Simulation summary

[r2SCAN] Ta3WMo8 in P1, no. 1: lattice constant a = 5.295 Å, lattice constant b = 6.379 Å, lattice constant c = 6.926 Å
[r2SCAN+D3(BJ)] ordered WS1.5Se0.5 in P21/m, no. 11: lattice constant a = 5.539 Å, lattice constant b = 3.201 Å, lattice constant c = 12.63 Å, β of the conventional cell = 90.44 °
[r2SCAN] W5Mo in C2/m, no. 12: lattice constant a = 10.02 Å, lattice constant b = 3.172 Å, lattice constant c = 6.344 Å, density = 17.64 g/cm³, mean distance to the nearest neighbour = 2.744 Å, β of the conventional cell = 108.5 °
[r2SCAN] Ba3Ta2O8 in R-3m, no. 166, Zr at the Ta position, substitution level 1/4: lattice constant a = 6.084 Å, lattice constant c = 21.46 Å, mean distance from the doped site to its 4 nearest neighbours = 1.949 Å, change in volume per atom = 0.897 %